## Fm-3m Au(110) on Pnma CaSnO3(001)
r2SCAN+rVV10 results
remark: this method failed a lab check: work of separation
W_sep: 1.18 J/m²

## Fm-3m Pt(110) on Ia-3 Pr2O3(110)
r2SCAN+rVV10 results
remark: this method failed a lab check: work of separation
W_sep: 2.14 J/m²

## Fm-3m magnesium oxide (100)/Amm2 potassium niobate (100) interface
r2SCAN+rVV10 results
W_sep: 0.437 J/m²
shortest interfacial contact distance: 2.14 angstrom
dipole-induced potential shift at the interface: 1.55 eV

## P3121 Te(10-10) on Pa-3 RuSe2(100)
r2SCAN+rVV10 results
W_sep: 0.948 J/m²
shortest interfacial contact distance: 2.57 angstrom
dipole-induced potential shift at the interface: -0.209 eV

## P4_2/mnm iridium oxide (110)/P6_3/mmc beryllium (10-11) interface, coincidence cell 4
r2SCAN+rVV10 results
W_sep: 3.86 J/m²
shortest interfacial contact distance: 1.54 angstrom
ΔΦ (film relative to the substrate): 0.894 eV

## I4/mmm indium (101)/Fm-3m beryllium carbide (111) interface
r2SCAN+rVV10 results
remark: this method failed a lab check: work of separation
W_sep: 0.608 J/m²

## P6_3/mmc molybdenum diselenide (0001)/C2/m nickel phosphorus trisulfide (001) interface
r2SCAN+rVV10 results
W_sep: 0.328 J/m²
shortest interfacial contact distance: 3.71 angstrom
dipole-induced potential shift at the interface: 0.126 eV

## Cmcm scandium digermanide (021)/P6_3/mmc CaIn2P2 (10-10) interface
r2SCAN+rVV10 results
remark: this method failed a lab check: work of separation
W_sep: 0.854 J/m²

## P4/mmm TiAl(110) on P-6m2 TaN(10-10)
r2SCAN+rVV10 results
W_sep: 3.66 J/m²
shortest interfacial contact distance: 1.91 angstrom
ΔΦ (film relative to the substrate): -1.36 eV

## Im-3m chromium (100)/Fm-3m strontium sulfide (100) interface
r2SCAN+rVV10 results
remark: this method failed a lab check: work of separation
W_sep: 0.629 J/m²

## Fm-3m aluminum (110)/F-43m gallium nitride (110) interface
r2SCAN+rVV10 results
remark: this method failed a lab check: work of separation
W_sep: 2.18 J/m²

## Fm-3m SrO(100) on Fd-3m La2Zr2O7(110)
r2SCAN+rVV10 results
W_sep: 1.16 J/m²
shortest interfacial contact distance: 2.10 angstrom
dipole-induced potential shift at the interface: -1.06 eV

## Fm-3m SrF2(111) on P63/mmc LaSeF(0001)
r2SCAN+rVV10 results
W_sep: 0.658 J/m²
shortest interfacial contact distance: 2.41 angstrom
dipole-induced potential shift at the interface: -0.688 eV

## Fm-3m potassium chloride (100)/I4/mcm strontium disulfide (112) interface, coincidence cell 2
r2SCAN+rVV10 results
W_sep: 0.413 J/m²
shortest interfacial contact distance: 2.95 angstrom
dipole-induced potential shift at the interface: -0.628 eV

## Pm-3m scandium fluoride (110)/F-43m gallium arsenide (110) interface
r2SCAN+rVV10 results
W_sep: 0.897 J/m²
shortest interfacial contact distance: 1.98 angstrom
dipole-induced potential shift at the interface: 1.29 eV

## P-4m2 CdZnTe2 (100) [zincblende (110)]/F-43m cadmium telluride (110) interface
r2SCAN+rVV10 results
W_sep: 0.784 J/m²
shortest interfacial contact distance: 2.65 angstrom
dipole-induced potential shift at the interface: 0.0906 eV

## Pmc2_1 AlGaN2 (100) [wurtzite (11-20)]/P4_2/nmc zirconia (100) interface
r2SCAN+rVV10 results
W_sep: 1.86 J/m²
shortest interfacial contact distance: 1.78 angstrom
dipole-induced potential shift at the interface: 1.52 eV

## P-6m2 tungsten carbide (11-20)/Pm-3m FeNi3 (111) interface
r2SCAN+rVV10 results
W_sep: 4.45 J/m²
shortest interfacial contact distance: 1.95 angstrom
ΔΦ (film relative to the substrate): -0.420 eV

## Pm-3m barium stannate (100)/I4/mmm barium orthostannate (001) interface
r2SCAN+rVV10 results
W_sep: 2.89 J/m²
shortest interfacial contact distance: 2.05 angstrom
dipole-induced potential shift at the interface: 1.95 eV

## P4_2/mnm tantalum dioxide (110)/F-43m boron arsenide (111)B interface, coincidence cell 2
r2SCAN+rVV10 results
remark: this method failed a lab check: work of separation
W_sep: 1.35 J/m²

## rhenium (0001) bonded to tin dioxide (110)
r2SCAN+rVV10 results
remark: this method failed a lab check: a work of adhesion's change between two substrates
W_sep: 1.94 J/m²
adhesion energy W_ad (capped at twice the metal's surface energy): 1.94 J/m²
Young contact angle θ_Y: 113 deg

## Fm-3m gold (100)/P-6m2 tungsten carbide (10-10) interface, coincidence cell 3
r2SCAN+rVV10 results
W_sep: 2.84 J/m²
shortest interfacial contact distance: 2.18 angstrom
ΔΦ (film relative to the substrate): -0.361 eV

## Fm-3m lutetium monosulfide (100)/Pmc2_1 AlInN2 (010) [wurtzite (10-10)] interface
r2SCAN+rVV10 results
remark: this method failed a lab check: work of separation
W_sep: 2.19 J/m²

## R-3m PtCoO2 (0001)/Fm-3m lithium telluride (111) interface
r2SCAN+rVV10 results
remark: this method failed a lab check: work of separation
W_sep: 1.97 J/m²